Calculated properties

Formula & Symmetry & Case & Functional & Remark & Electron trapping cross-section at 300 K, direct multiphonon mechanism, trap charge +1 before capture [cm²] \\
\hline
monoclinic HfO2 & P2_1/c & Co_i, total magnetic moment 2 μB for q = +1 and 1 μB for q = 0, metastable configuration at q = 0 & r2SCAN + one-dimensional multiphonon theory with HSE06 coupling & near or past the s-wave limit, so it only shows fast capture; such values missed their lab check badly, and real capture can be far faster & 4.9e-13 \\